compound; symmetry; system; functional; theoretical band gap Eg [eV]; measured
Au₂Bi₂Ge; P1̄; (010) facet, 18.0 Å film; r²SCAN; 0.00; -
Ge₄Ni₃; C2/m; (001) facet, 4.7 Å film; HISS; 0.00; -
FeCo2B; Pnma; (010) surface, 13.0 Å film; HSE06; 0.00; -
GeNiPdSi; Pmc2₁; (010) facet, 11.8 Å film; r²SCAN; 0.00; -
Hf4AuGeN2; P-6m2; (11-20) surface, 8.0 Å film; HSE06; 0.00; -
anatase O₂Ti; I4₁/amd; (101) facet, 14.0 Å film; HSE06; 3.98; bulk O2Ti (anatase, I41/amd): band gap 3.2 eV (bulk)
FGaS; P3m1; two-dimensional (2D) nanosheet, 1 layer; HSE06+D3(BJ); 4.78; -
Au₂Si₂Yb; -; film with its surfaces parallel to the (100) planes, about 11 Å thick, with Pt for the outermost Au; HSE06; 0.00; -
Pt₅Ta; C2/m; -; r²SCAN; 0.00; -
Y4Cd2MgZnAs4O4; I-42m; -; r2SCAN+D3(BJ)-ATM; 1.51; -
Be₆NiO₈; Fm3̄m; -; HSE06; 3.58; -
CuSc₅Zn₄; P4/mmm; -; HSE06; 0.00; -
InLaMgZn; F4̄3m; -; HSEsol; 0.00; -
PbMnBr4; P2/m; sheet, 1 layer; HISS; 4.18; -
Sr2PdGa10; I4/mmm; (101) surface, 12.9 Å film; r2SCAN+rVV10; 0.00; -
CaClCs₂I₃; Immm; (100) facet, 10.7 Å film; GGA-PBEsol; 3.80; -
CdHg3Ge2Te8; C2; -; TASK; 1.29; -
FeTi2Si2; C2/m; (010) surface, 3.7 Å film; HSE06; 0.00; -
Al₂Mg₂Zn₃; C2/m; (110) facet, 11.1 Å film; PBEsol+D3(BJ); 0.00; -
AuGaZr; Pnma; (110) facet, 6.9 Å film; SOGGA; 0.00; -
Cr; Pm-3n; (001) surface, 8.4 Å film; r²SCAN; 0.00; bulk Cr (phase not stated): band gap 0 eV (metallic, no gap)
Al₄CoRu₃; I4/mmm; (100) facet, 10.4 Å film; r²SCAN; 0.00; -
Cs₂H₂Pd; Pnnm; (001) facet, 8.1 Å film; LDA; 1.55; -
Co₂GeRuSi₂; P4mm; (110) facet, 6.1 Å film; HISS; 0.00; -
B₂Fe₄Nb; -; film with its surfaces parallel to the (100) planes, about 8 Å thick (on the ordered crystal's own axes), with Os for the outermost Fe; GGA-PBEsol; 0.00; -
FeScSi; P4/nmm; (100) facet, 9.7 Å film; PBEsol+DMFT; 0.00; -
AgScSe₂; P2₁2₁2₁; (001) facet, 19.6 Å film; HSE12s; 1.86; -
LuBiO3; Pnma; (100) surface, 6.1 Å film; HSE06; 3.52; -
Co₃Cu; -; film with its surfaces parallel to the (112̄0) planes, about 7 Å thick ({110} on the underlying cubic axes), with Pt for the outermost Cu; GGA-PBEsol; 0.00; -
Au₃In₂Ni₃Pd; Cm; -; HSEsol; 0.00; -
AgClCs₂; Cmcm; (001) facet, 4.9 Å film; HISS; 0.76; -
Cd2Zn3S2Se3; R3m; (11-20) surface, 4.0 Å film; r2SCAN+D4; 2.68; -